Simulation summary

* bixbyite (Ia-3) Y<sub>2</sub>O<sub>3</sub> with a hydroxylated (111) face carrying bridging OH at an areal density of 3.1 nm⁻², surface Y atom (bonded to 6 O, and to S of the adsorbate; 1.5 Å below the adsorbate-free surface's top heavy atom) beside reacted EtSH (split into C2H5S (on Y) and H (on O)), adsorbed at an areal density of 0.52/nm²: r2SCAN ΔSCF on r2SCAN+rVV10 geometries (remark: its lab check passed, but had no case like this; its calibration, in a metal, may not carry over; other products may be lower; less sure for a transition metal in a compound) Y 3d5/2 binding energy (referenced to the vacuum level of the adsorbate-free surface, calibrated to one measured line) 160.55 eV